Simulation summary

In experiments on Sr3P2 (phase not stated), the formation enthalpy is -152 kcal/mol, or -1.32 eV/atom (298 K). According to r2SCAN+rVV10, tristrontium diphosphide (Sr3P2) [#206] has an E_form of -1.24 eV/atom.

At the r2SCAN+U level, ScCrO3 [P213] shows an E_form of -3.08 eV/atom.